Calculated properties

(10-10) slab in vacuum with 6 cation layers cleaved from bulk wurtzite AlN (space group P6_3mc), 2×1 slab model with a 31 Å² cross section, 3 HF added to each of its two faces
functional: r²SCAN+rVV10
remark: not checked against measurements
surface stress fxx (x along the 6.20 Å cell edge, tensile > 0): -0.63 N/m
transverse surface stress (90° to the 6.20 Å cell axis, tensile > 0): -1.42 N/m
magnitude of the surface shear stress along the 6.20 Å cell edge: 0.00 N/m

CH2CHCH2O* + O* → CH2CHCHO* + OH* on Cu(111)
functional: rev-vdW-DF2
TS C···H distance (bond cleavage): 1.30 Å
length of the forming H-O bond in the transition state: 1.33 Å
rigid-slab imaginary frequency at the first-order saddle point, given as a positive number: 1159 cm-1
transition-state net Bader charge of the adsorbate: -1.35 e
zero-point energy correction to the forward activation energy: -0.17 eV

bare (100) face of TiN, reaction Si(nPr)Cl3 → Si(nPr)Cl2* + Cl* (Si(nPr)Cl3 = trichloro(propyl)silane), in-plane cell area 1.16 nm², pressure of the gas 10 Pa
functional: transition-state theory on rev-vdW-DF2//r²SCAN+rVV10
remark: this method missed its lab check on sticking probabilities
Arrhenius activation energy Ea with the adsorbed state as initial state, T = 250 °C: 0.17 eV
common logarithm of the forward reaction rate coefficient (per second, from the adsorbed state) at 250 °C: 11.3
log10 of the back-reaction rate constant in s⁻¹ at 250 °C: 9.4
log10 of the forward rate per site in s⁻¹ at 250 °C, ignoring the reverse reaction: 4.2

the reactant complex of the gas-phase reaction HfI4 + SiH3OSiOSiH3 → Hf(SiI(OSiH3)2)I3, singlet; second reactant: a molecular model of a twofold Si, which is a silylene; surface modeled: silica
functional: PBE0-D3(BJ)//ωB97X-D3(BJ)
remark: not checked against measurements
relative enthalpy ΔH at 298 K (isolated reactants taken as zero): -86.5 kJ mol⁻¹

silicon-I, defect pair of Fe at an interstitial site and B at a substitutional site, lowest-energy configuration for each charge state
functional: DD-r²SCAN
lowest principal value of the force dipole tensor at defect charge q = 0 (positive when it dilates the crystal): -9.1 eV
intermediate eigenvalue of the elastic dipole tensor in charge state 0 (positive for lattice expansion): -7.3 eV
largest principal value of the elastic dipole tensor in charge state 0 (positive for lattice expansion): -7.3 eV

polar orthorhombic (Pca21) Hf0.5Zr0.5O2 with Ge on 6.25% of the cation sites, clamped to the polar phase's (001) plane at 0% biaxial strain, in its own lowest orientation, one quasi-random Hf15Zr15Ge2O64 cell
functional: r²SCAN+rVV10
average Bader charge per Ge atom: 2.52 e
average Bader charge per Hf atom: 2.73 e
average Bader charge per Zr atom: 2.69 e
average Bader charge per O atom: -1.35 e

gas-phase reaction V(NtBu)(NMe2)3 → V(NtBu)H(NMe2)2 + MeN=CH2
functional: transition-state theory on r²SCAN-D4//PBE0-D3(BJ)
remark: not checked against measurements
log10 of the high-pressure-limit unimolecular rate constant k∞ in s⁻¹ at 200 °C: -8.5
log10 of the high-pressure-limit unimolecular rate constant k∞ in s⁻¹ at 300 °C: -4.7
log10 of the high-pressure-limit unimolecular rate constant k∞ in s⁻¹ at 400 °C: -2.1

the gas-phase dissociative electron attachment e⁻ + Ti(NMe2)4 → Ti(NMe2)3 + NMe2⁻
functional: PBE0-D3(BJ)//ωB97X-D3(BJ)
remark: not checked against measurements
thermodynamic energy threshold E_thr at 0 K: 2.86 eV

BF3 on an otherwise clean Ta(110) surface, not dissociated, surface concentration 0.81E14 cm-2
functional: rev-vdW-DF2
remark: the same calculation in r2SCAN+rVV10 missed its lab check
E_ads (negative for stable adsorption): -0.75 eV

gaseous IrCl2Br2⁺, singlet, cation of: dibromodichloroiridium
functional: r²SCAN-D4//ωB97X-D3(BJ)
singlet-to-triplet electronic energy change: 0.38 eV

NH3-aided aqueous reaction of water with the SiO2 model cluster Si(OH)2F-OSi(OH)3 that breaks the Si–O bond, 1 M etchant, 3 more waters treated explicitly, associative channel
functional: r²SCAN-D4/SMD//B3LYP-D4
remark: this method missed its lab check
Gibbs free energy barrier at 25 °C (largest rise from the reactants or any preceding minimum): 44.1 kJ mol⁻¹
log₁₀(k_TST/s⁻¹) per bond (25 °C, [etchant] = 1 M): 5.1

Si2N2O in Cmc21, Al on Si's site, charge 0, spin 1/2, about C1 symmetry, nucleus: Al with 1 O at 1.69 Å and 3 N at 1.80 to 1.93 Å, part of the defect, 1.93 Å from the atom with the most spin
functional: PBEsol on HSE06 geometries
remark: the isotropic part lacks core polarization
isotropic hyperfine parameter a for ²⁷Al: -14.5 MHz
axial part b of the aluminum-27 hyperfine interaction (A∥ = A_iso + 2b): 0.32 MHz

interstitial O at the Σ3 (112)[1-10] symmetric tilt grain boundary in CsCl-type RuAl, one solute atom per 0.87 nm²
functional: r2SCAN
remark: not checked against measurements; the host has moments that may be an artifact
ΔW_sep per solute atom (Rice-Wang), solute at the most stable site of either fracture surface, negative for embrittlement: -1.83 eV
ΔW_sep (solute at its lowest-energy fracture-surface site): -0.34 J/m²
surface segregation energy from an interstitial site in bulk RuAl, solute at its most stable site on either fracture surface (negative if bound): -2.44 eV

oxygen vacancy in amorphous InGaZnO4 (cooling rate 3 K/ps), O site surrounded by 1 × In, 1 × Ga and 2 × Zn, average of 6 such sites
functional: HSE06
remark: a learned potential made the glass; not checked against measurements; the RPA puts such levels lower in energy; leaves out sites that trap nothing; some of its traps are shallow in r2SCAN, and may ionise in a larger cell
E_CBM - E(2+/0): 0.00 eV
+2/0 defect level depth below the conduction band edge (positive = below EC), after any hop to a lower-energy site in each charge state: -0.13 eV
+2/0 transition level below the conduction band, with both charges kept at one site: 0.03 eV

H-covered Si(001)-2×1, reaction SnH4(g) + H* → SnH3* + H2(g) (exchange with a surface group; the two bonds swap partners) at a surface Ge atom next to Si, 2.36 nm² cell
functional: RPBE//r²SCAN+rVV10
remark: not checked against measurements
E_ads of the unreacted molecule (negative = bound): 0.20 eV
net reaction energy including product desorption, from separated reactants to separated products: -0.41 eV
energy of reaction from isolated reactants to adsorbed products, before any product desorbs: -0.26 eV
desorption energy of the gas-phase product: -0.15 eV

surface reaction Si3H8* → SiH3SiH2SiH2* + H* on the Si-terminated IrSi(011) surface (axes b < a < c)
functional: harmonic transition-state theory on rev-vdW-DF2
remark: this method missed its lab check on barriers; an adsorbate has partly split; it probably has a faster way to split; no saddle was found on the path
log10 of the reverse rate coefficient in s⁻¹ per surface site at 300 °C, for unit coverages of the reacting species: -3.4

TiBr4 adsorbed on the hydroxylated anatase TiO2 (001) surface (4.7 terminal OH nm⁻²), not dissociated, surface concentration 0.78E14 cm-2
functional: RPBE-D3//r²SCAN+rVV10
remark: not checked against measurements; the real surface's reconstruction is left out
E_ads (negative for stable adsorption): -0.44 eV

pseudomorphic Au overlayer on bare WC(0001)-W, 3-monolayer film
functional: r²SCAN+rVV10
work function (WF): 5.13 eV
minimum interatomic distance between the first monolayer and substrate W: 2.79 Å
net atomic charge from Bader analysis, per first-layer atom: -0.33 e
unsigned Hirshfeld spin moment per atom in the outermost layer: 0.00 μB
d-band center of the top layer relative to the Fermi level: -3.66 eV

corundum (aluminum oxide), H at an interstitial site, N↑ − N↓ equivalent to 0 μB at q = +1 and 1 μB at q = 0
functional: HISS + one-dimensional multiphonon theory with HSE06 coupling
remark: one charge is never the lowest (negative U); one vibration describes it poorly; from an extrapolated curve; other routes probably dominate; such values missed their lab check badly, and real capture can be far faster
σn (direct multiphonon, 300 K, q = +1): 4.6e-17 cm²

SiO2/4H-SiC(11-20) stack, O atom (bonded to 2 Si at 1.65 to 1.68 Å with an angle of 121°; 4.9 Å from the defect's centre; 0.7 Å into the amorphous SiO2 from the interface) at an O vacancy (charge 0; 0.6 Å into the amorphous SiO2 from the interface) in a stack
functional: r²SCAN ΔSCF on HSE06 geometries
remark: atoms' shifts narrowly missed their lab check; one small model of the interface
O 1s BE shift (reference: mean peak position inside the amorphous SiO2, defect absent): -0.49 eV

Ge(111), with one Cl on each top Ge atom, etch step (*Ge)3GeCl + HF(g) → (*Ge)3GeF + HCl(g) (HF replacing Cl), 1.25 nm² cell
functional: r²SCAN+rVV10
μ⊥(TS) − μ⊥(initial surface) per cell, positive toward the vacuum: 0.02 e Å
Hirshfeld (stockholder) charge of the reacting germanium atom in the activated complex: 0.17 e
Hirshfeld (stockholder) charge of the reacting chlorine atom in the activated complex: -0.08 e
Hirshfeld (stockholder) charge of the reacting fluorine atom in the activated complex: -0.17 e
Hirshfeld (stockholder) charge of the reacting hydrogen atom in the activated complex: 0.08 e
Δμ⊥ per cell (outward positive, post-step minus pre-step surface, any gas product gone): -0.06 e Å

the reaction cyclo[C(CH2CH3)(SiI2)CHCHCHCH]* → cyclo[C(CH2CH3)(SiI)CHCHCHCH]* + I* on Ni-terminated δ-Ni2Si(100) (axes b < a < c)
functional: r²SCAN+rVV10//rev-vdW-DF2
remark: the same calculation in rev-vdW-DF2 missed its lab check
energy barrier for the surface reaction from the adsorbed initial state: 0.20 eV

bare W(110) slab, reaction W-[C2H6Si]* + HfCl4 → W-HfCl3* + [C2H6Si]Cl* at a full inhibitor layer of dichlorodimethylsilane (bound by SiMe2Cl2 → SiC2H6* + 2 Cl*; 2.0 per nm²), in-plane cell area 1.48 nm², pressure of the gas 10 Pa
functional: transition-state theory on optB88-vdW//r²SCAN+rVV10
remark: not checked against measurements; from a constrained structure, not a true saddle; with estimated vibrations
common logarithm of the forward reaction rate coefficient (per second, from the adsorbed state) at 250 °C: -11.2

gas-phase dissociative attachment (e + CF3CH2OCF2CHF2 → CHF2 + CF3CH2OCF2⁻), parent molecule: 1,1,2,2-tetrafluoroethyl 2,2,2-trifluoroethyl ether
functional: B2GP-PLYP-D3(BJ)//ωB97X-D3(BJ)
remark: not checked against measurements
thermodynamic energy threshold E_thr at 0 K: 2.21 eV

gaseous NbI2, name: niobium diiodide
functional: r²SCAN-D4//ωB97X-D3(BJ)
remark: not checked against measurements; probably a little low, as the bonds to iodine come out too short
vertical first electron affinity: 1.76 eV
vertical photodetachment energy of the anion: 2.04 eV

the gas-phase dissociation FeCp(OH) → Fe(OH) + Cp
functional: B2GP-PLYP-D3(BJ)//ωB97X-D3(BJ)
remark: not checked against measurements; a ground state's spin is unsure
BDE at 0 K: 3.61 eV

vacancy-compensated La-doped Pca2₁ ZrO2, La on 12.5% of cation sites and vacancies on 3.12% of O sites, relaxed lattice parameters and positions (zero stress), one Zr28La4O62 SQS, no configurational averaging
functional: r2SCAN
remark: not checked against measurements; the polar phase is strongly distorted
mean optical dielectric constant: 4.91

a-Ga-Zn-O (Ga:Zn = 2:1) containing an H_i defect, S7 (168-atom structural model)
functional: HISS + transition-state theory with r²SCAN prefactors
remark: a learned potential made the glass; the activation energy is too high, to judge by measurements
common logarithm of the defect's effective diffusion coefficient in cm² s⁻¹, 100 °C, EF = EC, trapping at charge -1 included: -23.5
common logarithm of the defect's effective diffusion coefficient in cm² s⁻¹, 200 °C, EF = EC, trapping at charge -1 included: -18.9
common logarithm of the defect's effective diffusion coefficient in cm² s⁻¹, 300 °C, EF = EC, trapping at charge -1 included: -15.8
common logarithm of the defect's effective diffusion coefficient in cm² s⁻¹, 400 °C, EF = EC, trapping at charge -1 included: -13.6

wurtzite-structure ZnO with 25% of its cation sites occupied by Be, film orientation (0001), 0% biaxial strain, single quasi-random Zn36Be12O48 supercell, mono-domain
functional: LDA
remark: the same calculation in r2SCAN+rVV10 missed its lab check
clamped-film piezoelectric coefficient d33,f along the film normal: 4.31 pm/V

Ru(0001) (clean surface), Cl atom (bonded to 3 Ru of the surface) of reacted SiMe3Cl (split into C3H9Si (on Ru) and Cl (on Ru)), surface coverage 0.99 nm⁻²
functional: RPBE ΔSCF on r²SCAN+rVV10 geometries
remark: its lab check passed, but had no case like this; other products may be lower
BE(Cl 2p3/2) relative to the Fermi edge with single-line experimental calibration: 198.98 eV

pair of cubic L1_2 Al3Sc(111) leads joined through 8.1 × 10¹⁴ atoms cm⁻² of hydrogen, layers listed bottom to top, parallel close-packed rows, the two electrodes aligned
functional: r²SCAN + Landauer transport
remark: this method missed its lab check on sharp joins of pure metals; an idealized interface; a lower structure may exist
resistance–area product (RA): 0.816 fΩ m²
average probability of electron reflection: 30.6 %
Landauer–Büttiker conductance per unit area: 0.3746 ×10¹⁵ S/m²

amorphous WO3 with an OH density of 4.1 nm⁻², as a model of native W oxide, reaction Hf(MeCp)2Me2 → Hf(MeCp)2Me* + Me* (Hf(MeCp)2Me2 = dimethylbis(methylcyclopentadienyl)hafnium), 1.46 nm² supercell
functional: optB88-vdW//r²SCAN+rVV10
remark: not checked against measurements; one patch of a glass that a learned potential made
reaction energy from the separated reactants to the adsorbed products: -1.53 eV